Computed values

- I4 K1 Rb3 (Cmmm), -3% biaxial strain in (001), no Poisson relaxation: MACE-MPA-0 (machine-learned potential) E$_{strained}$ − E$_{unstrained}$ 7.010 meV atom⁻¹, average of the two in-plane principal stresses (tension taken as positive) -0.807 GPa
- Ba3In2O6 (I4/mmm), +3% shear strain between [110] and [001]: PBEsol E$_{strained}$ − E$_{unstrained}$ 1.851 meV atom⁻¹, tangential stress 1.160 GPa